- freestanding (111)-oriented HfO2 thin film 10 cation layers thick, cut from the ferroelectric orthorhombic Pca2_1 phase, polar axis c, with 1 × (OH⁻ added on the positive face and H⁺ added on the negative face) per 45 Å² cell: one-shot HSE06 on r²SCAN+rVV10 orbitals and geometries (remark: not checked against measurements; sensitive to the arrangement of H; the k-mesh can miss a band edge) electron affinity from the bulk CBM at the positive polar surface 1.72 eV, bulk-referenced electron affinity (negative polarization face) 0.87 eV
- Cu (Fm-3m), randomly placed I atoms on Cu sites, 2.9 per 100 lattice sites: DFT (PBEsol) volumetric mass density 9.22 g/cm3, relative volume difference from the pristine crystal with the same number of sites (uncertain by 0.5 percentage points or more) 4.6 %
- Zr(NEtMe)4 adsorbed on Si(100)-(2×1), with one NH2 and one H on each dimer, and every NH2 on the same side of the row, coverage 0.42 per nm², intact: r²SCAN+rVV10 substrate deformation energy E_def,sub 0.21 eV, adsorbate contribution to the deformation energy 0.56 eV, interaction energy of adsorbate and substrate frozen in their adsorbed geometries -1.72 eV, dispersion component of the adsorption energy from the nonlocal correlation functional -0.71 eV
- RhF6* → RhF5* + F* on Rh(111) precovered with 15.9 Zn/nm², 1.01 nm² cell: harmonic transition-state theory on rev-vdW-DF2 (remark: this method missed its lab check on clean surfaces' barriers; it may split as it lands; may be too fast, as any rise to the separated fragments isn't counted; further bonds break past the saddle) base-10 logarithm of the forward reaction rate constant in s⁻¹ at 200 °C 10.8, base-10 logarithm of the forward reaction rate constant in s⁻¹ at 300 °C 11.3, base-10 logarithm of the forward reaction rate constant in s⁻¹ at 400 °C 11.6
- Si4O5N2/Si(001) interface, N vacancy (charge 0; spin moment 1 μB; 0.4 Å into the amorphous Si4O5N2 from the interface; nearest its centre are Si at 1.4 Å, Si at 1.5 Å and Si at 2.0 Å) in a stack: PBEsol on HSE06 geometries (remark: atoms' shifts narrowly missed their lab check; one small model of the interface) defect-induced initial-state N 1s core-level shift for one atom 2.6 Å from the defect center 0.18 eV, defect-induced initial-state N 1s core-level shift for one atom 2.7 Å from the defect center -0.02 eV, defect-induced initial-state O 1s core-level shift for one atom 2.9 Å from the defect center 0.05 eV, defect-induced initial-state Si 2p core-level shift for one atom 3.1 Å from the defect center 0.03 eV, defect-induced initial-state O 1s core-level shift for one atom 3.2 Å from the defect center 0.12 eV, defect-induced initial-state Si 2p core-level shift for one atom 3.3 Å from the defect center 0.18 eV
- RuAl (#221), one extra Al atom, having taken the site of one Ru, which it pushed off: LAK + defect scattering theory (remark: not checked against measurements; may not be converged with the cell's size; less reliable, as a host atom has left its site; may depend on the cell's size) dilute-limit defect resistivity per at.% 22.1 μΩ cm per at.%
- gas-phase ion-pair formation e⁻ + HfH(NMe2)2 → HfH(NMe2)⁻ + NMe2⁺ (rearranged) + e⁻: PBE0-D3(BJ)//ωB97X-D3(BJ) (remark: not checked against measurements) 0 K thermochemical threshold energy 9.66 eV
- indium zinc oxide (amorphous, 5 In per 1 Zn), In atom (with a share of the trapped electrons; neighbours O at 2.06, 2.15, 2.18 and 2.27 Å; nearest metal In at 2.82 Å; 2.25 Å from the defect) at an O vacancy holding one H (charge -1; as H on metal; the missing O was bonded to 3 In; nearest metals In at 1.7 Å, In at 2.0 Å, In at 2.3 Å, In at 2.9 Å and Zn at 3.4 Å): DFT (r2SCAN) (remark: a learned potential made the glass; the structure isn't a minimum in HSE06; it may ionize in a larger cell; metals trap two of the electrons, and in HSE06 such forms are almost never as stable as charge +1) increase in s-electron count within the atomic sphere relative to the same atom without the defect 0.08
- TiSi2 (Fddd), free-standing 1.24 nm thick (010) film, with a the shortest axis and c the longest, 18 atomic layers, both faces Si-terminated and cut 0.72 Å above the next Ti layer, with 4.9 O atoms/nm² adsorbed in an ordered layer on the top face, 300 K, current along [100]: DFT (r2SCAN) (remark: not checked against measurements) G_ball/W (ΔE_F = -0.2 eV) 8.55 G₀/nm, G_ball/W (ΔE_F = -0.1 eV) 8.78 G₀/nm, G_ball/W (ΔE_F = +0.1 eV) 7.86 G₀/nm, G_ball/W (ΔE_F = +0.2 eV) 7.08 G₀/nm
- uncovered (0001) face of cobalt, surface Co atom (bonded to 9 Co, and to Hf of the adsorbate; 0.2 Å below the adsorbate-free surface's top heavy atom) beside intact adsorbed HfBr4, coverage 1.19 per nm²: RPBE ΔSCF on r²SCAN+rVV10 geometries (remark: its lab check passed, but had no case like this; about the mean of a spin-split line) E_B(Co 2p3/2) − E_B(substrate Co 2p3/2) 0.11 eV
- hexagonal La2O3(0001) hydroxylated to 10.0 OH groups per nm², band of the antisymmetric La-O stretch of O bonded to Hf and three La (mixed with the Hf-O stretch of OH bonded to Hf and two La; skeletal bend at La bonded to eight O; one mode per cell) at the reacting site before the step O-HfCl3* + H2O → O-HfCl2(OH)* + HCl (earlier: HfCl4 binds at O-H and loses Cl as HCl), 1.2 nm² cell: r²SCAN+rVV10 (remark: such values missed their lab check in r2SCAN+rVV10; one of several forms of this termination) harmonic vibrational frequency 427 1/cm, harmonic wavenumber with deuterium substituted for hydrogen 415 1/cm
- zinc on the silicon site near the interface of a-SiO2 on a-InGaZnO4, 1.0 Å into the amorphous SiO2 from interface 1, at a site bonded to 4 O: hybrid DFT (HSE06) (remark: one site in one model; a metastable level; not converged with the cell's size; this method missed its lab check; includes rebonding) vertical charge transition level above the VBM of amorphous InGaZnO4 (charge -1 → -2) 2.92 eV, reorganization energy in the final charge state, q = -1 → -2 1.73 eV, configuration coordinate displacement ΔQ for the -1/-2 transition 10.0 amu^½ Å
- SnS2 (P-3m1), 1T polytype, in tension along [10-10], other stresses relaxed: rev-vdW-DF2 tensile stress (true) at 1% extension 1.06 GPa, tensile stress (true) at 2.5% extension 2.57 GPa, tensile stress (true) at 5% extension 4.78 GPa, tensile stress (true) at 7.5% extension 6.63 GPa, tensile stress (true) at 10% extension 8.06 GPa, tensile stress (true) at 12.5% extension 9.06 GPa
- GaN, Ag substituting for Ga (Ag(Ga)), charge 0, spin 1, about Cs symmetry, nucleus: Ag with 4 N at 2.13 to 2.18 Å, part of the defect, 2.18 Å from the atom with the most spin: DD-PBE0 on HSE06 geometries (remark: transition-metal guests' couplings missed their lab check; the orbital term is left out, and may be large) silver-107 anisotropic hyperfine interaction parameter b (with A∥ = a + 2b) -6.16 MHz
- H2O2 cleavage of the Si–N bond in Si(NH2)3–N(SiH3)2 (Si3N4 cluster model) in aqueous solution, without O–O bond scission, 3 further explicit waters, etchant at 1 mol/L, an alternative to the lowest path found, associative path: LC-ωPBE-D3(BJ)/SMD//B3LYP-D4 (remark: this method missed its lab check; ωB97M-V's Si-N barriers are far below those from measured etch rates) ΔG‡ at 25 °C (maximum rise in G from the reactants or any prior minimum) 86.0 kJ mol⁻¹
- Si vacancy near the SiO2/relaxed Si0.5Ge0.5(001) interface, 4.9 Å into the Si0.5Ge0.5 from interface 2, at a site bonded to 2 Ge + 2 Si: hybrid DFT (HSE06) (remark: one site in one model; a metastable level; a nearby site is lower; a lower state of another sort isn't counted; this method missed its lab check; includes rebonding) vertical charge transition level above the Si0.5Ge0.5 VBM (charge 0 → -1) 0.81 eV, reorganization energy in the final charge state, q = 0 → -1 0.26 eV, vertical charge transition level above the Si0.5Ge0.5 VBM (charge -1 → 0) 0.21 eV, reorganization energy in the final charge state, q = -1 → 0 0.35 eV, configuration coordinate displacement ΔQ for the 0/-1 transition 8.7 amu^½ Å